Within DFT (r2SCAN), Co2Pb5 [No. 166] is found to have a B_0 of 68 GPa.